a-Ge0.13As0.26Se0.35S0.26
functional: r²SCAN with HSE06's shift
remark: a learned potential made the glass; this method failed a lab check: Tauc gap, between like materials
calculated Tauc optical gap: 1.94 eV

a-In0.74Ga0.14Al0.06Ge0.06O1.53
functional: r2SCAN
remark: a learned potential made the glass
low-frequency dielectric constant: 14.5

a-SiBOxNy (Si:B = 66:34, O:N = 41:59)
functional: r²SCAN with HSE06's shift
remark: a learned potential made the glass
calculated Tauc optical gap: 4.75 eV
refractive index n at λ = 633 nm: 1.793

a-Si0.88P0.12O2.06
functional: r²SCAN with HSE06's shift
remark: a learned potential made the glass
calculated Tauc optical gap: 7.94 eV
refractive index n at λ = 633 nm: 1.493

amorphous Zn40Al31Ga29 oxide
functional: r²SCAN+rVV10
remark: a learned potential made the glass
ρ: 4.546 g/cm3
Young's modulus E: 108 GPa
average cation coordination number: 4.27
mean bond length: 1.886 Å
ΔE_form: -2.25 eV atom⁻¹

amorphous Al72Si28 oxynitride with 19% N
functional: r2SCAN
remark: a learned potential made the glass
low-frequency dielectric constant: 7.62

a-Si-H-N-C (28 at.% H, 28 at.% N and 11 at.% C, balance Si, density 2.725 g/cm³)
functional: r²SCAN with HSE06's shift
remark: a learned potential made the glass; this method failed a lab check: refractive index
refractive index n at λ = 633 nm: 2.216

a-Ge0.15Te0.38S0.47
functional: r²SCAN+rVV10
remark: a learned potential made the glass
ρ: 3.988 g/cm3
Young's modulus E: 16.8 GPa
mean coordination number ⟨r⟩: 2.41
mean bond length: 2.421 Å
ΔE_form: -0.0616 eV atom⁻¹

a-Si0.1Al0.07Te0.83O1.965
functional: r2SCAN
remark: a learned potential made the glass
low-frequency dielectric constant: 19.3

amorphous Ta64Al36 oxide
functional: r2SCAN
remark: a learned potential made the glass
low-frequency dielectric constant: 15.0

amorphous Ge21Sn6S45Se28
functional: r²SCAN with HSE06's shift
remark: a learned potential made the glass
refractive index n at λ = 1550 nm: 2.237

a-Si0.39Hf0.37Al0.24O1.88
functional: r²SCAN with HSE06's shift
remark: a learned potential made the glass
calculated Tauc optical gap: 6.06 eV
refractive index n at λ = 633 nm: 1.727

a-Ge0.24Te0.3S0.46
functional: r²SCAN with HSE06's shift
remark: a learned potential made the glass; this method failed a lab check: Tauc gap, between like materials
calculated Tauc optical gap: 1.16 eV

a-AlSiHfOxNy (Al:Si:Hf = 59:34:7, O:N = 54:46)
functional: r2SCAN
remark: a learned potential made the glass
low-frequency dielectric constant: 9.20

a-AlBaOxNy (Al:Ba = 75:25, O:N = 84:16)
functional: r²SCAN+rVV10
remark: a learned potential made the glass
ρ: 3.836 g/cm3
Young's modulus E: 92.0 GPa
average cation coordination number: 4.94
mean bond length: 2.192 Å
ΔE_form: -2.88 eV atom⁻¹

amorphous Ti91Hf9 oxide
functional: r2SCAN
remark: a learned potential made the glass
low-frequency dielectric constant: 28.2

a-Ge0.29As0.08Se0.28S0.35
functional: r²SCAN with HSE06's shift
remark: a learned potential made the glass; this method failed a lab check: Tauc gap, between like materials
calculated Tauc optical gap: 1.93 eV

amorphous Zn75Sn13Ga12 oxide
functional: r²SCAN+rVV10
remark: a learned potential made the glass
ρ: 5.785 g/cm3
Young's modulus E: 104 GPa
average cation coordination number: 4.48
mean bond length: 1.992 Å
ΔE_form: -1.66 eV atom⁻¹

amorphous Al50Si37La13 oxide
functional: HSE06
remark: a learned potential made the glass
calculated bandgap with tail states: 5.72 eV

Fe0.45Co0.34P0.21 amorphous alloy
functional: r2SCAN
remark: a learned potential made the glass
ρ: 7.471 g/cm3
mean coordination number ⟨r⟩: 12.1
mean bond length: 2.536 Å
ΔE_form: -0.137 eV atom⁻¹

amorphous La38Ti31Hf17Si14 oxide
functional: r2SCAN
remark: a learned potential made the glass
low-frequency dielectric constant: 19.5

a-SiO₂-B₂O₃-Al₂O₃ (molar ratio 52.9:25.7:21.3)
functional: r2SCAN
remark: a learned potential made the glass
low-frequency dielectric constant: 4.81

a-Ag0.05Ge0.15Si0.24Se0.56
functional: r²SCAN with HSE06's shift
remark: a learned potential made the glass
refractive index n at λ = 1550 nm: 2.674

a-In0.69Ge0.26Sn0.05O1.655
functional: r2SCAN
remark: a learned potential made the glass
low-frequency dielectric constant: 13.8

a-Hf0.54Ta0.25La0.14Si0.07O2.055
functional: r2SCAN
remark: a learned potential made the glass
low-frequency dielectric constant: 18.2

amorphous Zr72Al28 oxide
functional: r²SCAN with HSE06's shift
remark: a learned potential made the glass
calculated Tauc optical gap: 5.21 eV
refractive index n at λ = 633 nm: 2.079

a-Sn0.53Al0.24Si0.23O1.88
functional: r²SCAN with HSE06's shift
remark: a learned potential made the glass
calculated Tauc optical gap: 3.22 eV
refractive index n at λ = 633 nm: 1.831

amorphous Hf67Y33 oxynitride with 28% N
functional: r²SCAN+rVV10
remark: a learned potential made the glass
ρ: 8.165 g/cm3
Young's modulus E: 137 GPa
average cation coordination number: 5.99
mean bond length: 2.186 Å
ΔE_form: -3.17 eV atom⁻¹

a-Y0.44Al0.3Hf0.26O1.63
functional: r²SCAN with HSE06's shift
remark: a learned potential made the glass
calculated Tauc optical gap: 5.66 eV
refractive index n at λ = 633 nm: 1.937

amorphous Ge48Te32Se20
functional: r²SCAN+rVV10
remark: a learned potential made the glass
ρ: 5.235 g/cm3
Young's modulus E: 28.9 GPa
mean coordination number ⟨r⟩: 2.98
mean bond length: 2.638 Å
ΔE_form: -0.00666 eV atom⁻¹

a-In0.57Si0.28Zr0.15O1.715
functional: r2SCAN
remark: a learned potential made the glass
low-frequency dielectric constant: 13.2

a-Ta0.6Hf0.31Sc0.09O2.255
functional: r2SCAN
remark: a learned potential made the glass
low-frequency dielectric constant: 16.4